{"formula": "tetragonal SrEuI2F2", "sg": "P4mm", "xc": "r2SCAN+rVV10 shifted to the HSE06 gap", "refractive index at long wavelengths": 1.84, "electronic permittivity": 3.40, "refractive index at 589 nm": 1.88, "birefringence at long wavelengths": 0.061, "birefringence at 589 nm": 0.067, "Abbe number": 31}
{"formula": "orthorhombic barium zincate", "sg": "Pna21", "xc": "r2SCAN shifted to the HSE06 gap", "refractive index at long wavelengths": 1.91, "electronic permittivity": 3.66, "refractive index at 589 nm": 1.96, "birefringence at long wavelengths": 0.070, "birefringence at 589 nm": 0.080, "Abbe number": 28}
{"formula": "triclinic KFeHBP2O9", "sg": "P-1", "xc": "r2SCAN+U shifted to the HSE06 gap", "refractive index at long wavelengths": 1.66, "electronic permittivity": 2.76, "refractive index at 589 nm": 1.69, "birefringence at long wavelengths": 0.042, "birefringence at 589 nm": 0.050, "Abbe number": 32}
{"formula": "monoclinic Li4NiNbO6", "sg": "C2", "xc": "r2SCAN+U shifted to the HSE06 gap", "refractive index at long wavelengths": 2.15, "electronic permittivity": 4.62, "refractive index at 589 nm": 2.28, "birefringence at long wavelengths": 0.256, "birefringence at 589 nm": 0.316, "onset of direct absorption at 1 per μm [eV]": 2.47}